{"formula": "grain boundary diffusion of H along the Σ5 (210)[001] symmetric tilt grain boundary in fcc Al", "xc": "RPBE", "remark": "the same calculation in r2SCAN missed its lab check", "segregation energy, E_seg, with respect to the most stable bulk site in Al (negative for attraction) [eV]": -0.28}
{"formula": "splitting of adsorbed Ta(CH3O)4(NH3) into adsorbed Ta(CH3O)4(NH2) and one hydrogen adatom on the nitrogen-terminated (10-11) plane of epsilon-phase TaN", "xc": "harmonic transition-state theory on RPBE//rev-vdW-DF2", "log10 of the forward rate constant in s⁻¹ at 200 °C": 4.0, "log10 of the forward rate constant in s⁻¹ at 300 °C": 5.6, "log10 of the forward rate constant in s⁻¹ at 400 °C": 6.8}
{"formula": "MFM capacitor at 0 V (ferroelectric: Pca21 Hf0.5Zr0.5O2 (111), both electrodes: Rh (111))", "case": "6 cation planes thick, ordered alloy, fcc Rh strained to fit the film, abrupt single-domain model, polarization counted from cubic fluorite, with 1 O added for each outermost cation at its top interface, polarized toward the top interface", "xc": "PBEsol with a finer k-mesh on r2SCAN+rVV10 geometries", "remark": "not checked against measurements; includes any change in the interface's reconstruction", "uncorrected reaction energy for adding oxygen to the stoichiometric interface from O2 at 0 K [eV per O added]": -1.83}
{"formula": "perovskite-phase CaTiO3 with Nd occupying 3 of the Ca sites and Al occupying 3 of the Ti sites in 8 formula units", "case": "one quasi-random cell, stress-free, space group P1", "xc": "r2SCAN+rVV10", "remark": "not checked against measurements; 4f levels left out", "fraction of O character at the top of the valence band": 0.95, "Ti-projected weight of the conduction band edge": 0.94}
{"formula": "a-InGaZnO (In:Ga:Zn = 3:1:2)", "case": "In atom (bonded to 4 O; to 5 O without the defect; 2.27 Å from the defect) at an O vacancy (charge 0; the missing O was bonded to 3 In; nearest metals In at 1.9 Å, In at 1.9 Å, In at 2.3 Å, Zn at 3.5 Å and Zn at 3.5 Å)", "xc": "HSE06 on r2SCAN geometries", "remark": "such values missed their lab check, which had only other elements; a learned potential made the glass", "¹¹⁵In nuclear quadrupole coupling constant (C_Q) [MHz]": -178}
{"formula": "bilayer of a-HfO2 on top of a-InGa3Zn2O8", "case": "Hf atom (bonded to 6 O at 1.98 to 2.22 Å; 2.0 Å from the defect's centre; at the interface) at an O vacancy with added 2 H (charge +4; 1.0 Å into the amorphous HfO2 from the interface) in a stack", "xc": "PBEsol ΔSCF on HSE06 geometries", "remark": "atoms' shifts narrowly missed their lab check; one small model of the interface; includes a wider rearrangement of the stack; the passivant doesn't stay bonded at the defect; the frozen core made Hf's shifts 21% too large in test molecules", "Hf 4f binding energy shift with respect to the same atom without the defect [eV]": 0.88, "initial-state Hf 4f binding energy shift relative to the same atom in the defect-free structure [eV]": 0.81, "final-state relaxation contribution to the Hf 4f BE shift vs. the same atom with no defect [eV]": 0.07}
{"formula": "HfO2(-111) (monoclinic phase, bare surface)", "case": "etch step Cl2(g) → Cl (on 1 Hf and 1 O) + Cl (on 1 Hf), with the surface's Hf-O parted (Cl2 breaking its Cl-Cl bond), 1.31 nm² cell", "xc": "r2SCAN+rVV10", "remark": "the saddle covers only a later part of the step", "zero-point correction to the activation barrier from the adsorbed state [eV]": 0.01, "ΔZPE‡ (separated reactants → TS) [eV]": 0.04}
{"formula": "oxygen vacancy in amorphous indium–gallium–zinc oxide (In:Ga:Zn atomic ratio 1:2:1)", "case": "171-atom sample no. 3", "xc": "HSE06 (relaxed in HSE06) + transition-state theory with r2SCAN prefactors", "remark": "a learned potential made the glass; not checked against measurements; corrected for the glass's own relaxation", "log10 of the defect diffusion coefficient in cm²/s at 100 °C, with the Fermi level at the CBM and trapping at charge 0": -22.6}